Calculated properties

When monoclinic SnPb<sub>4</sub>STe<sub>4</sub> (Cm, no. 8) is calculated with HSE06 hybrid DFT (remark: doubtful), the hole conductivity effective mass (directional harmonic mean) is 0.094 m0.

We ran r2SCAN meta-GGA on orthorhombic CuY<sub>2</sub>Ge<sub>6</sub> (Amm2, no. 38) (remark: doubtful: it includes the strain energy of another functional's geometry) and found that its heat of formation is -0.4 eV/atom.

When trigonal Hg<sub>3</sub>Cd<sub>3</sub>SeTe<sub>5</sub> (P3m1, no. 156) is calculated with HSE12s, the calculated largest E<sub>g</sub> near the Fermi energy is 0.367 eV and the calculated HOMO-LUMO energy gap ΔE<sub>HL</sub> is 0.367 eV.

We ran r2SCAN+D3(BJ) on a sheet of Sb6S4Te5 (C2/m) (1 layer) and found that its electron affinity (EA) is 4.6 eV.

We ran MACE-MPA-0 (machine-learned potential) on a neutral v<sub>Co</sub> center in tetragonal CoRh<sub>4</sub> (I4/m, no. 87) (Co-rich limit, 30-atom supercell) and found that its E<sub>f</sub> is 1.5 eV.

When a (010) film of Al5P3As2 (about 8 Å thick ({110} on the underlying cubic axes)) is calculated with HSE06 hybrid DFT, the calculated energy gap is 1.9 eV.

When monoclinic Bi<sub>4</sub>Se<sub>3</sub>SCl<sub>4</sub> (Pm, no. 6) is calculated with PET-OMat-S+D3(BJ) (machine-learned potential), the atomic volume is 27 Å3/atom.

When tetragonal Cu<sub>12</sub>Nb<sub>2</sub>Ti (I4/m, no. 87) is calculated with HSE06 hybrid DFT, the density of states within about 0.4 eV of the Fermi energy is 0.442 states/eV per atom.

We ran r2SCAN meta-GGA on monoclinic In<sub>3</sub>Ti<sub>4</sub>Hf<sub>2</sub> (C2/m, no. 12) and found that its lattice parameter a is 14.93 Å, its b lattice parameter is 3.212 Å and its length of lattice vector c is 7.899 Å.

We ran rVV10 on a (010) surface slab of AuHfN (thickness ≈ 10 Å, indices referred to the ordered cell) and found that its WF is 4.3 eV.

We ran HSE12 on tetragonal MoNb<sub>2</sub> (I4/mmm, no. 139) and found that its calculated energy gap is 0.0 eV.

We ran HSE12s on a C<sub>N</sub> center in rocksalt yttrium(III) nitride (1 in every 16 substituted) and found that its calculated largest E<sub>g</sub> near the Fermi energy is 0.503 eV, its calculated HOMO-LUMO energy gap ΔE<sub>HL</sub> is 0.000 eV, its total spin moment m<sub>s</sub> of the cell is 0.989 μB and its maximum spin magnetic moment on a single atom is 0.330 μB. Measurements on undoped YN (Fm-3m) find a band gap of 1.5 eV.